First-principles data

* L10 PdZn [P4/mmm]: DFT-PBEsol (remark: not checked against measurements) ballistic conductance per area (across the (001) plane) 0.938 ×10¹⁵ S/m², ballistic conductance per area (across the (100) plane) 0.630 ×10¹⁵ S/m², ballistic conductance per area (across the (110) plane) 0.539 ×10¹⁵ S/m², ballistic conductance per area (across the (101) plane) 0.705 ×10¹⁵ S/m², ballistic conductance per area (across the (111) plane) 0.665 ×10¹⁵ S/m², ballistic conductance per area (mean over all planes) 0.692 ×10¹⁵ S/m²
* cubic Laves phase YPt2, r2SCAN-relaxed structure: hybrid DFT (HSE06) ballistic conductance per area (across the (001) plane) 0.421 ×10¹⁵ S/m², ballistic conductance per area (across the (110) plane) 0.443 ×10¹⁵ S/m², ballistic conductance per area (across the (111) plane) 0.452 ×10¹⁵ S/m²
* Sc2RuIn [P4/mmm]: TASK (remark: not checked against measurements) ballistic conductance per area (across the (001) plane) 0.477 ×10¹⁵ S/m², ballistic conductance per area (across the (100) plane) 0.294 ×10¹⁵ S/m², ballistic conductance per area (across the (110) plane) 0.337 ×10¹⁵ S/m², ballistic conductance per area (across the (101) plane) 0.374 ×10¹⁵ S/m², ballistic conductance per area (across the (111) plane) 0.379 ×10¹⁵ S/m², ballistic conductance per area (mean over all planes) 0.408 ×10¹⁵ S/m²
* tetragonal niobium cobalt silicide (Nb4CoSi) [P4/mcc, No. 124], r2SCAN-relaxed structure: DFT (r2SCAN) ballistic conductance per area (across the (001) plane) 0.519 ×10¹⁵ S/m², ballistic conductance per area (across the (100) plane) 0.420 ×10¹⁵ S/m², ballistic conductance per area (across the (110) plane) 0.424 ×10¹⁵ S/m², ballistic conductance per area (across the (101) plane) 0.489 ×10¹⁵ S/m², ballistic conductance per area (across the (111) plane) 0.476 ×10¹⁵ S/m²
* LaCoAl4 [Pmma], r2SCAN structure, axes b < c < a: hybrid DFT (HSE06) ballistic conductance per area (across the (111) plane) 0.0918 ×10¹⁵ S/m²
* Pd3In [Pm-3m], r2SCAN structure: DFT-PBEsol ballistic conductance per area (across the (001) plane) 0.755 ×10¹⁵ S/m², ballistic conductance per area (across the (110) plane) 0.778 ×10¹⁵ S/m², ballistic conductance per area (across the (111) plane) 0.783 ×10¹⁵ S/m²
* Ti5Al2C3 MAX phase, r2SCAN-relaxed structure: hybrid DFT (HSE06) ballistic conductance per area (across the (0001) plane) 0.136 ×10¹⁵ S/m², ballistic conductance per area (across the (10-10) plane) 0.483 ×10¹⁵ S/m², ballistic conductance per area (across the (11-20) plane) 0.462 ×10¹⁵ S/m², ballistic conductance per area (across the (10-11) plane) 0.482 ×10¹⁵ S/m²
* Cr3Si-type Mo3Al: DFT-PBEsol (remark: not checked against measurements) ballistic conductance per area (across the (001) plane) 0.553 ×10¹⁵ S/m², ballistic conductance per area (across the (110) plane) 0.489 ×10¹⁵ S/m², ballistic conductance per area (across the (111) plane) 0.497 ×10¹⁵ S/m², ballistic conductance per area (mean over all planes) 0.514 ×10¹⁵ S/m²
* hexagonal La5RuPb3 intermetallic [P63/mcm, No. 193], r2SCAN-relaxed structure: hybrid DFT (HSE06) ballistic conductance per area (across the (0001) plane) 0.304 ×10¹⁵ S/m², ballistic conductance per area (across the (10-10) plane) 0.131 ×10¹⁵ S/m², ballistic conductance per area (across the (11-20) plane) 0.133 ×10¹⁵ S/m², ballistic conductance per area (across the (10-11) plane) 0.246 ×10¹⁵ S/m²
* tetragonal calcium iridium silicide (CaIrSi3) [I4mm, No. 107], r2SCAN-relaxed structure: r2SCAN + spin-orbit coupling ballistic conductance per area (across the (001) plane) 0.506 ×10¹⁵ S/m², ballistic conductance per area (across the (100) plane) 0.428 ×10¹⁵ S/m², ballistic conductance per area (across the (110) plane) 0.440 ×10¹⁵ S/m², ballistic conductance per area (across the (101) plane) 0.457 ×10¹⁵ S/m², ballistic conductance per area (across the (111) plane) 0.446 ×10¹⁵ S/m²
* orthorhombic LaNiSn intermetallic [Pnma, No. 62], r²SCAN geometry, b < c < a setting: hybrid DFT (HSE06) ballistic conductance per area (across the (111) plane) 0.332 ×10¹⁵ S/m²
* Y2Pt [Pnma], r2SCAN structure, axes b < a < c: r2SCAN + spin-orbit coupling ballistic conductance per area (across the (001) plane) 0.261 ×10¹⁵ S/m², ballistic conductance per area (across the (100) plane) 0.219 ×10¹⁵ S/m², ballistic conductance per area (across the (010) plane) 0.393 ×10¹⁵ S/m², ballistic conductance per area (across the (110) plane) 0.350 ×10¹⁵ S/m², ballistic conductance per area (across the (101) plane) 0.240 ×10¹⁵ S/m², ballistic conductance per area (across the (011) plane) 0.373 ×10¹⁵ S/m²